r2SCAN meta-GGA gives Sn substituting for Al (next to 2 Ag and 10 Al) in AgAl7 (Fm-3m) (1 in 28) an a of 8.075 Å, an average nearest-neighbor distance at the 12-coordinate dopant site of 2.936 Å and a lattice volume change on a per-atom basis of 2.112 %.
r2SCAN meta-GGA predicts that a (110) slab of ordered TaW0.5Mo1.5N2 (P4mm) (t_film = 8.5 Å) has a mean density of states in a window of roughly ±0.2 eV centred on EF of 0.380 states/eV per atom.
SG4 gives Ga substituting for Zn in La13Zn2 (P-1) (1 in 4) a mean density of states in a window of roughly ±0.4 eV centred on EF of 1.454 states/eV per atom.
DFT (PBEsol) predicts that PbSSnTe (Pmmm) has a θD from the mean sound velocity of 220.5 K.